Simulation summary

amorphous InGaZnO4 generated with a cooling rate of 270 K/ps, In atom (bonded to 6 O; 3.92 Å from the defect) at interstitial H (charge -1; as a hydroxyl; nearest metals Zn at 2.2 Å, Zn at 2.3 Å, In at 2.5 Å, In at 2.6 Å and In at 2.7 Å) by LAK on r2SCAN geometries (remark: such values missed their lab check, which had only other elements; a learned potential made the glass; metals trap two of the electrons, and in HSE06 such forms are almost never as stable as charge +1; includes a lasting rearrangement of the glass) => ¹¹⁵In C_Q -173 MHz
amorphous InGaZnO_x (In/Ga/Zn molar ratio 3/1/2), In atom (bonded to 5 O; to 4 O without the defect; 3.44 Å from the defect) at interstitial H (charge +1; as a hydroxyl; nearest metals In at 2.5 Å, Zn at 2.5 Å, Zn at 2.5 Å, Ga at 2.7 Å and Ga at 3.0 Å) by LAK on r2SCAN geometries (remark: such values missed their lab check, which had only other elements; a learned potential made the glass) => ¹¹⁵In C_Q 165 MHz
non-crystalline In-Ga oxide of metal composition In:Ga = 3:1, In atom (with a share of the trapped electrons; neighbours O at 2.15, 2.15, 2.16, 2.30 and 2.44 Å; nearest metal In at 3.12 Å; 4.74 Å from the defect) at interstitial H (charge -1; as a hydroxyl; nearest metals In at 2.6 Å, In at 2.6 Å, In at 3.2 Å, Ga at 3.2 Å and In at 3.3 Å) by LAK on r2SCAN geometries (remark: such values missed their lab check, which had only other elements; a learned potential made the glass; it may ionize in a larger cell; metals trap two of the electrons, and in HSE06 such forms are almost never as stable as charge +1; the sign means little, as η is near 1) => ¹¹⁵In C_Q -94 MHz, electric-field-gradient (EFG) asymmetry η 0.67
non-crystalline In-Zn oxide of metal composition In:Zn = 5:1, In atom (bonded to 5 O; 3.65 Å from the defect) at an O vacancy holding one H (charge +1; as H on metal; the missing O was bonded to 4 In; nearest metals In at 2.0 Å, In at 2.2 Å, In at 2.8 Å, In at 3.0 Å and In at 3.6 Å) by HSE06 on r2SCAN geometries (remark: such values missed their lab check, which had only other elements; a learned potential made the glass) => ¹¹⁵In C_Q 213 MHz
amorphous InGaZnO_x (In/Ga/Zn molar ratio 10/1/1), In atom (bonded to 5 O; 3.51 Å from the defect) (the higher in coupling of 2 such) at interstitial H (charge +1; as a hydroxyl; nearest metals In at 2.5 Å, In at 2.7 Å, Zn at 2.7 Å, In at 2.9 Å and In at 3.1 Å) by HSE06 on r2SCAN geometries (remark: such values missed their lab check, which had only other elements; a learned potential made the glass) => ¹¹⁵In C_Q 189 MHz
amorphous In-Ga oxide (In:Ga = 1:1), In atom (neighbours O at 2.08, 2.18, 2.20, 2.31 and 2.34 Å; H at 1.81 Å; nearest metal Ga at 3.10 Å; 1.81 Å from the defect) at an O vacancy holding one H (charge +1; as H on metal; the missing O was bonded to 3 In; nearest metals In at 2.0 Å, In at 2.2 Å, In at 2.5 Å, Ga at 3.4 Å and In at 3.4 Å) by LAK on r2SCAN geometries (remark: such values missed their lab check, which had only other elements; a learned potential made the glass) => ¹¹⁵In C_Q -203 MHz, electric-field-gradient (EFG) asymmetry η 0.54
amorphous In-Ga-Zn oxide (In:Ga:Zn = 4:1:1), In atom (bonded to 5 O at 2.06 to 2.27 Å), defect-free, quenched sample 1 by HSE06 on r2SCAN geometries (remark: such values missed their lab check, which had only other elements; a learned potential made the glass; the sign means little, as η is near 1) => ¹¹⁵In C_Q 143 MHz
amorphous InGaZnO_x (In/Ga/Zn molar ratio 5/1/6), In atom (bonded to 4 O; 3.74 Å from the defect) at an O vacancy (charge +2; the missing O was bonded to 2 In and 2 Zn; nearest metals Zn at 1.9 Å, In at 2.2 Å, In at 2.3 Å, Zn at 2.6 Å and Ga at 3.2 Å) by LAK on r2SCAN geometries (remark: such values missed their lab check, which had only other elements; a learned potential made the glass) => ¹¹⁵In C_Q 190 MHz
In2O3 in the amorphous state, In atom (bonded to 6 O at 2.07 to 2.33 Å), defect-free quenched configuration #4 by r2SCAN with semicore states (remark: such values missed their lab check, which had only other elements; a learned potential made the glass) => ¹¹⁵In C_Q -222 MHz
amorphous InGaZnO_x (In/Ga/Zn molar ratio 2/2/1), In atom (bonded to 6 O at 2.07 to 2.60 Å), defect-free quenched configuration #3 by r2SCAN with semicore states (remark: such values missed their lab check, which had only other elements; a learned potential made the glass) => ¹¹⁵In C_Q -172 MHz
amorphous In-Zn oxide (In:Zn = 2:1), In atom (bonded to 6 O at 2.12 to 2.39 Å), defect-free, quenched sample 2 by r²SCAN (remark: such values missed their lab check, which had only other elements; a learned potential made the glass) => ¹¹⁵In C_Q 221 MHz, electric-field-gradient (EFG) asymmetry η 0.67
amorphous InGaZnO_x (In/Ga/Zn molar ratio 3/1/1), In atom (bonded to 5 O; 3.35 Å from the defect) at interstitial H (charge +1; as a hydroxyl; nearest metals In at 2.6 Å, In at 2.7 Å, Zn at 2.9 Å, In at 2.9 Å and In at 3.1 Å) by LAK on r2SCAN geometries (remark: such values missed their lab check, which had only other elements; a learned potential made the glass) => ¹¹⁵In C_Q -311 MHz